{"formula": "Ag7Li", "sg": "Fm-3m", "case": "constrained to the LiPt7 lattice", "xc": "GGA-PBE", "electronic DOS in a window of about ±0.2 eV centered on the Fermi energy [states/eV per atom]": 0.270}
{"formula": "RbGeBrI2", "sg": "Cm", "xc": "GGA-PBEsol", "mass per unit volume [g/cc]": 4.201, "mean nearest-neighbor separation [Å]": 2.872, "unit-cell parameter a [Å]": 8.476, "unit-cell edge length b [Å]": 8.280, "c-axis lattice parameter [Å]": 5.550, "interaxial angle β in the conventional cell [deg]": 93.54}
{"formula": "zincblende copper monochloride", "case": "+2% strain applied along the [001] axis", "xc": "PBE+D4", "frequency of the lowest Γ-point optical mode (negative values denote imaginary frequencies) [cm^-1]": 147.0}
{"formula": "ordered ZnSe0.4Te0.6", "sg": "I-4m2", "xc": "AM05+U", "calculated direct band gap [eV]": 1.411}